DFT results

Crystal; Space group; Case; Theory; Remark; Result
α-quartz SiO2; -; P_i; r²SCAN with HSE06 band edges; "a lower state may be missing; an unsure finite-size correction; the host's gap may be too narrow"; "trap level Et − Ev (+3/+2) 1.81 eV; trap depth Ec − Et (+3/+2) 5.99 eV; trap level Et − Ev (+2/+1) 2.79 eV; trap depth Ec − Et (+2/+1) 5.01 eV"
hexagonal La2O3; P-3m1; Cr_La; DD-RSH-CAM; "less sure for a partly filled d or f shell; r2SCAN misplaces the host's 4f levels; the host's gap may be too wide; this method missed its lab check"; "trap level Et − Ev (+3/+2) 0.82 eV; trap depth Ec − Et (+3/+2) 5.46 eV; trap level Et − Ev (+2/+1) 1.24 eV; trap depth Ec − Et (+2/+1) 5.04 eV; trap level Et − Ev (+1/0) 2.92 eV; trap depth Ec − Et (+1/0) 3.36 eV"
interstitial Li in densified vitreous SiO2; -; average of the lowest-energy sites of the cells; r²SCAN+rVV10 on r²SCAN geometries; "not checked against measurements; the glass is a bond-switching model; charge or spin leaves the guest in some cells"; trap level Et − Ev (+1/0) 5.29 eV
4H-SiC; -; V_C, C(k) site, total magnetization 0 μ_B (q = +2) and 1 μ_B (q = +1); HSE; -; "trap level Et − Ev (+2/+1) 1.67 eV; trap depth Ec − Et (+2/+1) 1.47 eV"
c-In2O3; -; Ag_In, Wyckoff position 24d, coordinated by 6 O at an average distance of 2.19 Å; r²SCAN with HSE06 band edges; "less sure for a partly filled d or f shell; the host's gap may be too narrow"; "trap level Et − Ev (+1/0) 1.17 eV; trap depth Ec − Et (+1/0) 1.43 eV; trap level Et − Ev (0/-1) 2.22 eV; trap depth Ec − Et (0/-1) 0.38 eV"
rhombohedral Sb2Te3; -; C_i; r²SCAN+rVV10 with HSE06 band edges + a hydrogenic model with r²SCAN's band mass; "an unsure finite-size correction; a lower state may be missing; spin-orbit coupling matters here, and is left out; this method missed its lab check"; "trap level Et − Ev (0/-1) 0.00 eV; trap depth Ec − Et (0/-1) 0.43 eV; trap level Et − Ev (-1/-2) 0.00 eV; trap depth Ec − Et (-1/-2) 0.43 eV"
3R-MoS2; R3m; Ni_Mo; DD-RSH-CAM; "less sure for a partly filled d or f shell; a charge may not be stable; this method missed its lab check"; "trap level Et − Ev (-2/-3) 1.34 eV; trap depth Ec − Et (-2/-3) 0.04 eV"
hexagonal BN; -; As_i; r²SCAN+rVV10 with HSE06 band edges; "a lower state may be missing; an unsure finite-size correction; the host's gap may be too narrow"; "trap level Et − Ev (+2/+1) 0.64 eV; trap depth Ec − Et (+2/+1) 4.88 eV"
HfZrO4; Cmmm; Si_O, at the 4g position coordinated by 1 Hf and 2 Zr atoms, mean bond length 2.10 Å; DD-RSH-CAM; an unsure finite-size correction; "trap level Et − Ev (+6/+4) 3.74 eV; trap depth Ec − Et (+6/+4) 2.71 eV"
2H-WSe2; -; vanadium-on-W substitution; r²SCAN+rVV10 with HSE06 band edges; "not converged with the cell's size; less sure for a partly filled d or f shell; this method missed its lab check"; "trap level Et − Ev (0/-1) 0.32 eV; trap depth Ec − Et (0/-1) 1.19 eV"
β-MoSi2; -; Cu_i; DD-RSH-CAM + a hydrogenic model with r²SCAN's band mass; "an unsure finite-size correction; a lower state may be missing; less sure for a partly filled d or f shell; this method missed its lab check"; "trap level Et − Ev (+1/0) 0.36 eV; trap depth Ec − Et (+1/0) 0.00 eV"
sinoite (Si2N2O); -; Sn_Si, most stable configuration of each charge state; DD-r²SCAN; "a doubtful state; not checked against measurements"; "trap level Et − Ev (0/-2) 5.78 eV; pressure coefficient of the (0/-2) charge transition level with respect to the valence band edge 20 meV/GPa; shift per unit pressure of the (0/-2) trap depth measured from the conduction band edge, EC − ET 43 meV/GPa"
2H-MoSe2; -; C_Mo; DD-RSH-CAM; a charge may not be stable; "trap level Et − Ev (+1/0) 0.22 eV; trap depth Ec − Et (+1/0) 1.16 eV; trap level Et − Ev (0/-1) 0.33 eV; trap depth Ec − Et (0/-1) 1.06 eV; trap level Et − Ev (-1/-2) 1.14 eV; trap depth Ec − Et (-1/-2) 0.24 eV"
zinc-blende SiGe; -; Zn_Si, chemically ordered alloy, most stable configuration at every charge state; r²SCAN; not checked against measurements; "trap level Et − Ev (-1/-2) 0.26 eV; pressure coefficient of the (-1/-2) charge transition level with respect to the valence band edge 1 meV/GPa; shift per unit pressure of the (-1/-2) trap depth measured from the conduction band edge, EC − ET -19 meV/GPa"
cubic ZnTe; -; Ge_Zn; r²SCAN+rVV10 with HSE06 band edges; "a charge may not be stable; spin-orbit coupling matters here, and is left out"; "trap level Et − Ev (0/-2) 2.25 eV; trap depth Ec − Et (0/-2) 0.07 eV"
cubic BAs; -; O_As; r²SCAN with HSE06 band edges; this method missed its lab check; "trap level Et − Ev (+1/0) 0.37 eV; trap depth Ec − Et (+1/0) 1.46 eV; trap level Et − Ev (0/-1) 1.12 eV; trap depth Ec − Et (0/-1) 0.71 eV"